Simulation summary

Compound	System	Theory	Remark	Result
amorphous In-Ga-O with In:Ga = 1:5	Ga atom (bonded to 5 O; 3.12 Å from the defect) at interstitial H (charge -1; as H on metal; nearest metals Ga at 1.5 Å, Ga at 2.6 Å, Ga at 2.7 Å, In at 2.8 Å and Ga at 3.1 Å)	r2SCAN meta-GGA	such values missed their lab check; a learned potential made the glass; usually not the lowest form at this charge; includes a lasting rearrangement of the glass	C_Q(⁷¹Ga) -13.6 MHz; quadrupole asymmetry parameter η 0.60
amorphous Ga-Zn-O with Ga:Zn = 2:1	Ga atom (bonded to 4 O at 1.79 to 1.89 Å), defect-free, quenched sample 4	HSE06 on r²SCAN geometries	such values missed their lab check; a learned potential made the glass; the sign means little, as η is near 1	C_Q(⁷¹Ga) -15.7 MHz
non-crystalline In–Ga–Zn oxide with [In]:[Ga]:[Zn] = 1:3:6	Ga atom (bonded to 4 O; 3.54 Å from the defect) at an O vacancy holding one H (charge -1; as H on metal; the missing O was bonded to 4 Zn; nearest metals Zn at 1.6 Å, Zn at 1.8 Å, Zn at 1.8 Å, Zn at 2.3 Å and Zn at 3.1 Å)	LAK on r²SCAN geometries	such values missed their lab check; a learned potential made the glass; metals trap two of the electrons, and in HSE06 such forms are almost never as stable as charge +1	C_Q(⁷¹Ga) -7.2 MHz
non-crystalline In–Ga–Zn oxide with [In]:[Ga]:[Zn] = 1:4:1	Ga atom (bonded to 5 O; 3.29 Å from the defect) at interstitial H (charge -1; as H on metal; nearest metals In at 1.8 Å, In at 3.0 Å, Ga at 3.1 Å, Ga at 3.2 Å and Ga at 3.2 Å)	r2SCAN meta-GGA	such values missed their lab check; a learned potential made the glass; usually not the lowest form at this charge; includes a lasting rearrangement of the glass	C_Q(⁷¹Ga) -9.3 MHz; quadrupole asymmetry parameter η 0.63
am-Ga2O3	Ga atom (bonded to 5 O; 3.91 Å from the defect) (the higher in coupling of 2 such) at an O vacancy holding one H (charge +1; as H on metal; the missing O was bonded to 3 Ga; nearest metals Ga at 1.7 Å, Ga at 1.9 Å, Ga at 2.8 Å, Ga at 2.9 Å and Ga at 3.2 Å)	r2SCAN meta-GGA	such values missed their lab check; a learned potential made the glass	C_Q(⁷¹Ga) -19.2 MHz; quadrupole asymmetry parameter η 0.76
amorphous In-Ga-O with In:Ga = 1:2	Ga atom (bonded to 4 O; 1.53 Å from the defect) at an O vacancy (charge 0; the missing O was bonded to 3 Ga; nearest metals Ga at 1.5 Å, Ga at 1.6 Å, Ga at 2.6 Å, In at 3.1 Å and Ga at 3.4 Å)	HSE06 on r²SCAN geometries	such values missed their lab check; a learned potential made the glass	C_Q(⁷¹Ga) -9.9 MHz
amorphous Ga-Zn oxide (Ga:Zn = 1:1)	Ga atom (bonded to 4 O at 1.80 to 1.89 Å), defect-free, quenched sample 8	HSE06 on r²SCAN geometries	such values missed their lab check; a learned potential made the glass	C_Q(⁷¹Ga) -17.6 MHz
amorphous In-Ga-O with In:Ga = 2:1	Ga atom (bonded to 4 O at 1.82 to 1.86 Å), defect-free, quenched sample 6	HSE06 on r²SCAN geometries	such values missed their lab check; a learned potential made the glass; the sign means little, as η is near 1	C_Q(⁷¹Ga) -4.6 MHz
non-crystalline In–Ga–Zn oxide with [In]:[Ga]:[Zn] = 2:1:3	Ga atom (bonded to 4 O; 3.72 Å from the defect) at an O vacancy (charge +2; the missing O was bonded to 3 In and 1 Zn; nearest metals In at 2.3 Å, In at 2.3 Å, In at 2.4 Å, Zn at 2.8 Å and Zn at 3.3 Å)	r2SCAN meta-GGA	such values missed their lab check; a learned potential made the glass	C_Q(⁷¹Ga) -11.4 MHz; quadrupole asymmetry parameter η 0.64
am-InGaZnO4	Ga atom (bonded to 4 O; 2.80 Å from the defect) at an O vacancy holding one H (charge -1; as H on metal; the missing O was bonded to 1 In, 2 Ga and 1 Zn; nearest metals Ga at 1.5 Å, Zn at 1.7 Å, In at 2.4 Å, Ga at 2.5 Å and Ga at 2.9 Å)	LAK on r²SCAN geometries	such values missed their lab check; a learned potential made the glass; it may ionize in a larger cell; metals trap two of the electrons, and in HSE06 such forms are almost never as stable as charge +1	C_Q(⁷¹Ga) -13.2 MHz
amorphous Ga-Zn-O with Ga:Zn = 1:5	Ga atom (bonded to 5 O at 1.85 to 2.29 Å), defect-free, quenched sample 6	HSE06 on r²SCAN geometries	such values missed their lab check; a learned potential made the glass	C_Q(⁷¹Ga) -14.0 MHz
non-crystalline In–Ga–Zn oxide with [In]:[Ga]:[Zn] = 1:2:1	Ga atom (bonded to 5 O at 1.83 to 2.08 Å), defect-free, quenched sample 6	r2SCAN meta-GGA	such values missed their lab check; a learned potential made the glass	C_Q(⁷¹Ga) -19.4 MHz; quadrupole asymmetry parameter η 0.81
non-crystalline In–Ga–Zn oxide with [In]:[Ga]:[Zn] = 1:1:4	Ga atom (bonded to 4 O; 2.74 Å from the defect) at an O vacancy with one H 3.4 Å away (charge -1; as H on metal; the missing O was bonded to 1 Ga and 2 Zn; the metals nearest to the vacant site are Zn at 1.6 Å, Zn at 1.7 Å, Zn at 2.1 Å, Zn at 2.2 Å and Zn at 3.3 Å)	LAK on r²SCAN geometries	such values missed their lab check; a learned potential made the glass; it may ionize in a larger cell; metals trap two of the electrons, and in HSE06 such forms are almost never as stable as charge +1; includes a lasting rearrangement of the glass	C_Q(⁷¹Ga) 8.9 MHz
amorphous In-Ga-O with In:Ga = 1:1	Ga atom (bonded to 5 O at 1.86 to 2.17 Å), defect-free, quenched sample 8	HSE06 on r²SCAN geometries	such values missed their lab check; a learned potential made the glass	C_Q(⁷¹Ga) -15.5 MHz
non-crystalline In–Ga–Zn oxide with [In]:[Ga]:[Zn] = 4:1:1	Ga atom (bonded to 5 O at 1.84 to 2.03 Å), defect-free, quenched sample 6	HSE06 on r²SCAN geometries	such values missed their lab check; a learned potential made the glass	C_Q(⁷¹Ga) -21.8 MHz
non-crystalline In–Ga–Zn oxide with [In]:[Ga]:[Zn] = 2:1:2	Ga atom (bonded to 4 O; to 5 O without the defect; 2.32 Å from the defect) at an O vacancy holding one H (charge +1; as H on metal; the missing O was bonded to 1 Ga and 3 Zn; nearest metals Zn at 2.0 Å, Zn at 2.2 Å, Ga at 2.3 Å, Zn at 2.7 Å and Zn at 3.3 Å)	LAK on r²SCAN geometries	such values missed their lab check; a learned potential made the glass	C_Q(⁷¹Ga) 35.1 MHz
amorphous Ga-Zn oxide (Ga:Zn = 1:2)	Ga atom (bonded to 4 O; 3.72 Å from the defect) at an O vacancy with one H 2.1 Å away (charge +1; as H on metal; the missing O was bonded to 3 Ga; the metals nearest to the vacant site are Ga at 1.9 Å, Ga at 2.2 Å, Ga at 2.4 Å, Zn at 2.6 Å and Zn at 2.7 Å)	LAK on r²SCAN geometries	such values missed their lab check; a learned potential made the glass; the sign means little, as η is near 1	C_Q(⁷¹Ga) 12.7 MHz
amorphous Ga-Zn-O with Ga:Zn = 5:1	Ga atom (bonded to 5 O; 3.96 Å from the defect) at an O vacancy (charge 0; the missing O was bonded to 3 Ga; nearest metals Ga at 1.2 Å, Ga at 1.7 Å, Ga at 2.6 Å, Ga at 3.1 Å and Ga at 3.1 Å)	r2SCAN meta-GGA	such values missed their lab check; a learned potential made the glass; includes a lasting rearrangement of the glass	C_Q(⁷¹Ga) -18.6 MHz; quadrupole asymmetry parameter η 0.82
amorphous In-Ga-O with In:Ga = 3:1	Ga atom (bonded to 4 O; 3.67 Å from the defect) at an O vacancy (charge +2; the missing O was bonded to 3 In and 1 Ga; nearest metals In at 2.0 Å, In at 2.0 Å, Ga at 2.2 Å, In at 2.6 Å and Ga at 3.7 Å)	LAK on r²SCAN geometries	such values missed their lab check; a learned potential made the glass; the sign means little, as η is near 1	C_Q(⁷¹Ga) -23.3 MHz